| formula | method | remark | result |
|---|---|---|---|
| TiAl(101) on a SrO-terminated SrTiO3(001) substrate | r2SCAN+rVV10 with HSE06 band edges | the interface didn't stay intact | Schottky barrier height for electrons 0.07 eV |
| CdCN2(01-12) with a FePt(100) overlayer | r2SCAN+rVV10 with HSE06 band edges | this method failed a lab check: a barrier's change between two metals on one substrate | Schottky barrier height for electrons 1.79 eV; Schottky barrier height for holes 1.81 eV |
| MgGeAs2(110)/AgInS2(110) interface, coincidence cell 3 | r2SCAN+rVV10 with HSE06 band edges | this method missed its lab check | hole barrier from MgGeAs2 into AgInS2 0.73 eV; electron barrier from AgInS2 into MgGeAs2 0.79 eV |
| V2AlC(0001)/BaZrO3(100) interface | r2SCAN+rVV10 | this method failed a lab check: work of separation | work of separation W_sep 1.84 J/m2 |
| amorphous Si2Tb2O7/InP interface | r2SCAN with hybrid band edges | a learned potential made the glass; this method failed its lab check; 4f levels left out | CBO (Si2Tb2O7 relative to InP) 3.261 eV; VBO (barrier for holes) 2.652 eV |
| TiN(001) on a K-terminated KMgF3(001) substrate | r2SCAN+rVV10 | the interface didn't stay intact; this method failed a lab check: a work of adhesion's change between two substrates | work of separation W_sep 0.34 J/m2; effective work of adhesion min(W_sep, 2γ_metal) 0.34 J/m2; Young's contact angle 144 ° |
| P-3m1 NiTe2(0001) on F-43m GaAs(111)B | r2SCAN+rVV10 | this method failed a lab check: work of separation | work of separation W_sep 0.72 J/m2 |
| ZnO(0001) covered by IrGe | r2SCAN with HSE06 band edges | this method failed its lab check | Schottky barrier height for electrons 0.03 eV; Schottky barrier height for holes 2.47 eV |
| HgCdTe2(001) [zincblende (100)]/CdTe(100) interface | DFT-HSE06 | not checked against measurements | hole barrier from HgCdTe2 into CdTe 0.19 eV; electron barrier from CdTe into HgCdTe2 -0.65 eV |
| CaTi0.75Ge0.25O3/SrSn0.5Ti0.5O3 on SrTiO3(001) | a dielectric-dependent hybrid + SOC | - | hole barrier from CaTi0.75Ge0.25O3 into SrSn0.5Ti0.5O3 0.338 eV; calculated band gap E_g of CaTi0.75Ge0.25O3 4.046 eV; calculated band gap E_g of SrSn0.5Ti0.5O3 5.305 eV |
| TiS3(001)/Ca4Bi2O(001) interface | r2SCAN+rVV10 | - | work of separation W_sep 0.68 J/m2; minimum distance across the interface d_min 2.80 Å; interfacial dipole shift 0.93 eV |
| VH2(111)/rhombohedral InSe(0001) interface | r2SCAN+rVV10 | - | minimum distance across the interface d_min 2.51 Å; interfacial dipole shift 0.22 eV |